Simulation summary

Within r²SCAN, a B substitutional on Se in zinc selenide (ZnSe) is found to have a distance from the B atom to its nearest neighbour, Se (charge +3) of 1.99 Å and a displacement of the B atom from the lattice site (charge +3) of 2.39 Å.